First-principles data

A surface Si atom (bonded to 3 Si, and to Hf of the adsorbate; 0.1 Å below the adsorbate-free surface's top heavy atom; one of 2 alike) beside intact adsorbed HfCl4 on clean Si(100)-p(2×2) surface with asymmetric dimers (θ = 0.85 nm⁻²) was studied in r2SCAN+rVV10 (remark: at best metastable, as a reacted form is lower), where its minimum Si–Si bond length equals 2.37 Å, its maximum bond distance r_max(Si–Si) equals 2.40 Å and its interatomic distance of the Si-Hf bond (substrate to adsorbate) equals 2.99 Å.